r2SCAN gives dilute-limit Ga incorporation in Nb2C (No. 164) a C-site substitutional solution enthalpy of Ga of 2.93 eV, an E_sol(Ga_C) at the solubility limit of 4.10 eV and a relaxation volume of Ga on the C site of 11.1 Å^3.